DFT results

| Formula | Space group | System | experiment | Method | Remark | Result |
|---|---|---|---|---|---|---|
| Sr23CaZr4O32 | Cmmm | - | - | r2SCAN0 | - | computed bandgap energy 6.4 eV |
| olivine-type SnMg₂S₄ | - | (1 0 0)-oriented surface | - | r²SCAN | - | ionization potential 6.9 eV |
| cubic barium stannate | - | (1 0 0)-oriented surface | BaSnO3 (Pm-3m): ionisation energy = 7.01 eV, electron affinity = 3.91 eV | band alignment in G0W0 (on r2SCAN's bands) | from the mean of two faces 2.0 eV apart | E_vac − E_VBM at the G0W0 level 6.28 eV; EA (G0W0) 3.16 eV |
| Ir₃FeO₈ | Immm, #71 | - | - | r²SCAN | - | crystal elongation from the Wulff construction 1.07; Wulff shape flatness 1.24; Wulff area fraction of the main facet family 38 %; weighted surface energy γ̄ (Wulff shape) 1.627 J m-2; nanoparticle formation energy (size 5 nm) -0.934 eV atom⁻¹; degree of sphericity of the equilibrium crystal habit 0.92 |
| 2H-YCuO2 | P63/mmc | - | - | r2SCAN+U+rVV10 | - | atomic volume 15 Å3/atom |
| TaZr₂C₂ | Pmmm, #47 | Va_{C}⁰, C-rich | - | r²SCAN | - | E_form 1.1 eV |
| ordered Hg₀.₄Cd₀.₆Se₀.₂S₀.₈ | Cm, #8 | - | - | r2SCAN+rVV10 | - | G-modulus 15 GPa; modulus of elasticity 41 GPa |
| Co3Al2B2 | Cmmm | (111) surface, no spin | - | r2SCAN+rVV10 | - | surface energy σ 2.1 J m-2 |
| ZnTi₄N₂ | Cmcm, #63 | (0 1 1)-oriented surface | - | r²SCAN | - | surface energy σ 2.2 J m-2 |
| Zr2Ni3Si | P63/mmc | (11-21) surface, no spin | - | r²SCAN | - | surface energy σ 2.2 J m-2 |
| GeNb2O6 | Pnma | - | - | r²SCAN | - | atomic volume 14 Å3/atom |
| lead(IV) sulfide | I4/mcm, #140 | - | - | HSE06 with spin-orbit coupling where it matters, at 300 K | - | density of states effective mass of holes calculated with the HSE06 hybrid functional 0.17 m_e |
| Mo3Ir | Pm-3n | (221) surface | - | r²SCAN | - | surface energy σ 3.1 J m-2 |
| Sc₂Se₂O₁₀Te | P2₁/c, #14 | element: Se | - | r2SCAN, initial state alone | - | mean Se 3d5/2 core-electron binding energy (CEBE) neglecting final-state effects 55.56 eV; site-to-site spread (max − min) of Se 3d5/2 binding energies in the initial-state approximation 1.29 eV |
| Cu4Au3Al | P4/mmm | - | - | r²SCAN | - | bulk modulus K 155 GPa |
| MgZrN2 | I41/amd | face: (1 0 0), atoms: as cut | - | a search for surface states (r2SCAN) | - | computed surface bandgap E_g 0.90 eV |